Calculated properties

[DFT (r2SCAN)] PtBeSi [Pnma]: average imaginary part of the interband relative permittivity (800–2500 nm) = 16
[DFT (r2SCAN)] silver hexafluorosilicate [C2/m]: mean Ag Bader volume = 18.4 Å³, mean Si Bader volume = 2.3 Å³, mean F Bader volume = 12.7 Å³
[DFT (r2SCAN)] wollastonite-type calcium metagermanate: stiffness coefficient c11 = 172 GPa, stiffness coefficient c12 = 48.4 GPa, stiffness coefficient c13 = 49.0 GPa, stiffness coefficient c22 = 161 GPa, stiffness coefficient c23 = 61.6 GPa, stiffness coefficient c33 = 147 GPa
[DFT (r2SCAN)] MoRh2Pd [Pmmn]: stiffness coefficient c11 = 482 GPa, stiffness coefficient c12 = 176 GPa, stiffness coefficient c13 = 192 GPa, stiffness coefficient c22 = 428 GPa, stiffness coefficient c23 = 191 GPa, stiffness coefficient c33 = 421 GPa
[DFT (r2SCAN)] Ga₆Ta₁₀C [P3̄1m]: G-modulus = 116 GPa, Young's modulus of elasticity = 293 GPa, Poisson's ratio ν = 0.26, volumetric mass density = 13.8 g/cm^3, K = 206 GPa, universal anisotropy = 0.21
[r²SCAN+U+rVV10] V₃Br₈ [R3̄m]: V/N = 27 A^3/atom
[r²SCAN+rVV10 shifted to the HSE06 gap] C₂₄H₁₄O [P2₁]: index of refraction at 589 nm for light polarized 31° from the c-axis = 2.22, refractive index n_b at 589 nm = 2.29, refractive index for 589 nm light polarised at an angle of 20° to the a-axis = 2.54
[DFT (r2SCAN)] SnAu₄MgLa₂ [P3̄m1]: optical reflectivity R at 450 nm = 46 %, optical reflectivity R at 550 nm = 55 %, optical reflectivity R at 633 nm = 55 %, optical reflectivity R at 650 nm = 55 %
[r²SCAN+rVV10] C₁₄H₁₃CoNO₇ [P1̄]: net spin moment = 0.1 Bohr magnetons per atom
[DFT (r2SCAN)] NbGaMg₂N₄ [Pmn2₁]: hole effective mass along c = 2.0 m_0, m_h* (∥ a) = 2.1 m_0, m*_h,b = 2.7 m_0
[DFT (r2SCAN)] Ti4InSn [C2/m]: incompressibility = 118 GPa
[DFT (r2SCAN)] ZnAu₂MgSr [I4̄m2]: hyperbolic bandwidth = 0.00 eV, average imaginary part of the interband relative permittivity (800–2500 nm) = 41
[DFT (r2SCAN)] BiSbO₃ [C2/c]: conduction-band effective mass = 1.10 m_0
[DFT (r2SCAN)] Zn₃Pt₂Sr₃ [Cmcm]: platinum 5d occupation number per atom = 9.5, mean energy of the filled platinum 5d states measured from the Fermi level = -3.11 eV, zinc 3d occupation number per atom = 10, mean energy of the filled zinc 3d states measured from the Fermi level = -7.38 eV
[r²SCAN+rVV10] PtN₂S₂ [C2/m]: formation energy per atom = -0.3 eV atom⁻¹
[DFT (r2SCAN)] ReUC₂ [Pnma]: absolute local spin moment on U including SOC = 0.79 Bohr magnetons, spin contribution to the total magnetic moment with SOC = 0.97 μB per formula unit